First-principles data

DFT (PBEsol) gives VCu2Ge [#139] a density of states within about 0.2 eV of the Fermi level of 0.845 states/eV per atom and a mean Fermi velocity of 3.284 10⁵ m/s.

vdW-DF3-opt1 gives Cs2InH5 [#123] a lowest optical phonon at the zone centre (negative if imaginary) of 43.67 cm⁻¹.

DFT (LDA) gives Sn3Si5C8 [#156] a density of states within about 0.4 eV of the Fermi level of 0.186 states/eV per atom.

DFT (r2SCAN) gives AgCu [#166] (+1.5% uniaxial strain along [0001]) a lattice constant a of 2.766 Å, a lattice constant c of 13.29 Å, a density of 9.694 g/cm³, a mean distance to the nearest neighbour of 2.731 Å, a shortest distance from Ag to its first shell of neighbours of 2.731 Å and a longest distance from Ag to its first shell of neighbours of 2.766 Å. Experimentally, unstrained AgCu (amorphous) has a density of 9.75 g/cm³ (metallic glass).

Stillinger-Weber (force field) gives Cd5SSeTe3 [#8] (+4.5% biaxial strain in the (001) plane) an energy relative to the unstrained cell of 28.07 meV/atom and a mean in-plane stress, positive in tension of 3.133 GPa.

PBEsol+DMFT predicts that Co6CdCu2Si3 [#65] has a largest lasting moment of a d shell in the paramagnet of 0.211 μB, a largest instantaneous moment of a d shell of 1.348 μB and a mass enhancement of the quasiparticles of 1.478.

PET-OMat-S (machine-learned potential) predicts that Zr2TiBi [#63] (-2.25% uniaxial strain along [001], other dimensions held) (remark: doubtful: it relaxed to a cell whose proportions differ from the given one's by over 8%) has an energy relative to the unstrained cell of 3.284 meV/atom and a uniaxial stress, positive in tension of -2.080 GPa.

TPSS gives SnHfWS6 [#156] (remark: doubtful: it includes the strain energy of another functional's geometry) a formation energy of -0.8 eV/atom.